Calculated properties

Task: estimate the r2SCAN+rVV10 result for the 2D heterostructure PtSSe/PtTe2.
Answer: interface binding energy 14.61 meV/Å², interlayer distance 3.594 Å and interfacial dipole shift 0.055 eV